Simulation summary

## ordered Ga0.5Al1.5O3 [R-3], (10-11) facet, top layer GaO, then O, from the bulk band edges
HSE06 results
E_vac − E_CBM: 1.06 eV

## hexagonal La(OH)3 [P63/m], (10-10) surface, ending in O over 2 H, from the bulk band edges
HSE06 results
E_vac − E_CBM: 1.11 eV

## Li3Sr2NbN4 [Pnnm], (0 1 0) facet, top layer a half-occupied layer of N, then a half-occupied layer of Sr, a half-occupied layer of N and Li2Nb, from the bulk band edges
HSE06 results
E_vac − E_CBM: 1.53 eV

## NaNbS2 [P63/mmc], (10-10) surface, ending in S over NaNb, from the bulk band edges
HSE06 results
E_vac − E_CBM: 3.40 eV

## Zn2P2S6 [C2/m], (0 0 1) facet, top layer 3 S, then P, from the bulk band edges
HSE06 results
E_vac − E_CBM: 3.54 eV

## TbFe3(BO3)4 [R32], (01-12) surface, ending in O over FeBO (out of TbFeB2O2), O and O, from the bulk band edges
r²SCAN+U results
remark: 4f levels left out
E_vac − E_CBM: 4.42 eV

## ZnInAlTe3Se [P1], (0 0 1) facet, top layer a half-occupied layer of In, then Te, from the bulk band edges
r²SCAN+rVV10 results
E_vac − E_CBM: 3.49 eV

## MgCd4Te5 [I-4m2], (100) surface, ending in MgCd4Te5 over MgCd4Te5, from the bulk band edges
HSE06 results
E_vac − E_CBM: 4.00 eV

## ordered Sc0.25Ga0.75N [Cm], (1 1 -1) facet, top layer Ga2N2, then ScGaN2, from the bulk band edges
HSE06 results
E_vac − E_CBM: 3.45 eV

## SrCo(AsO4)(OH) [P212121], (0 0 1) facet, top layer CoH, then 3 O, from the bulk band edges
r²SCAN+U results
E_vac − E_CBM: 2.27 eV

## Cs3AlGe2O7 [C2/c], (110) surface, ending in half a plane of Cs4O2 over Ge, from the bulk band edges
HSE06 results
E_vac − E_CBM: -0.42 eV

## MgRh2SnO6 [R3], (10-11) surface, ending in half a plane of O over Mg, O and O, from the bulk band edges
r²SCAN results
E_vac − E_CBM: 3.28 eV

## InTaF6 [Fm-3m], (1 0 0) facet, top layer F, then InTaF4, from the bulk band edges
HSE06 results
E_vac − E_CBM: 2.75 eV

## SmCoO3 [Pnma], (121) surface, ending in 4 O over O, from the bulk band edges
r²SCAN+U results
remark: 4f levels left out
E_vac − E_CBM: 4.99 eV

## Ag5BiO4 [P21/c], (001) surface, ending in Ag over O, from the bulk band edges
r²SCAN results
E_vac − E_CBM: 3.31 eV

## BiTe2Br4 [P-1], (0 1 0) facet, top layer Te, then Br, from the bulk band edges
HSE06 results
E_vac − E_CBM: 5.15 eV

## La2SnO5 [Pnma], (1 0 0) facet, top layer 2 O, then LaSnO, from the bulk band edges
HSE06 results
E_vac − E_CBM: 1.48 eV

## Ag2MgSiS4 [I-4], (1 1 0) facet, top layer a half-occupied layer of AgMg, then S, from the bulk band edges
r²SCAN results
E_vac − E_CBM: 4.14 eV

## Cu2GaAlSe2S2 [C2], (001) surface, ending in CuGaSe2 over CuAlS2, from the bulk band edges
HSE06 results
E_vac − E_CBM: 3.78 eV

## TiFeRhAl [F-43m], (1 1 1) facet, top layer Fe, then Al, from the bulk band edges
HSE06 results
E_vac − E_CBM: 2.88 eV

## Ho(OH)3 [P63/m], (10-10) facet, top layer O, then 2 H, from the bulk band edges
HSE06 results
remark: 4f levels left out
E_vac − E_CBM: 1.06 eV

## NaFeZr2F11 [C2/m], (1 1 -1) facet, top layer FeF2, then F, from the bulk band edges
HSE06 results
E_vac − E_CBM: 2.34 eV

## CaAlO(BO3) [Ccc2], (130) surface, ending in O over O (out of 3 O), CaAl, AlO, O2B, 2 O (out of 3 O), O and CaB, from the bulk band edges
HSE06 results
E_vac − E_CBM: 2.25 eV

## ZrGe2O6 [C2/c], (110) surface, ending in GeO2 over O, from the bulk band edges
r²SCAN results
E_vac − E_CBM: 3.46 eV

## SrGa2Sb2O7 [R32], (10-14) facet, top layer O, then Ga, O and SbO, from the bulk band edges
HSE06 results
E_vac − E_CBM: 2.31 eV

## Pd2P2O7 [C2/c], (1 0 0) facet, top layer a half-occupied layer of Pd, then O, from the bulk band edges
r²SCAN results
E_vac − E_CBM: 5.29 eV

## Ag2PdIrF8 [P-1], (110) surface, ending in F over F, F and AgF, from the bulk band edges
HSE06 results
E_vac − E_CBM: 6.06 eV

## cubic SrTiO3 [Pm-3m], (210) surface, ending in half a plane of SrO over TiO2, from the bulk band edges
r²SCAN results
E_vac − E_CBM: 3.59 eV
experimental value: SrTiO3 (Pm-3m): electron affinity = 3.9 eV

## Cu2Ga2Se3S [C2], (1 1 -1) facet, top layer GaSe2, then Cu, from the bulk band edges
HSE06 results
E_vac − E_CBM: 4.18 eV

## CoSb2-type RhP2, (0 1 0) facet, top layer P, then Rh, from the bulk band edges
HSE06 results
E_vac − E_CBM: 4.98 eV

## MnMoTeO6 [P21212], (0 1 3) facet, top layer a half-occupied layer of O, then a half-occupied layer of Te, O (out of MnO2), a half-occupied layer of O, Mo, a half-occupied layer of O, a half-occupied layer of O, a half-occupied layer of O, MnO (out of MnO2), a half-occupied layer of Te, MnO2, a half-occupied layer of O and Mo, from the bulk band edges
r²SCAN+U+rVV10 results
E_vac − E_CBM: 3.77 eV

## Bi12SnO20 [I23], (310) surface, ending in Bi (out of Bi2O4) over half a plane of O, O, 2 O, half a plane of O, BiO4 (out of Bi2O4) and Bi2O, from the bulk band edges
HSE06 results
E_vac − E_CBM: 2.26 eV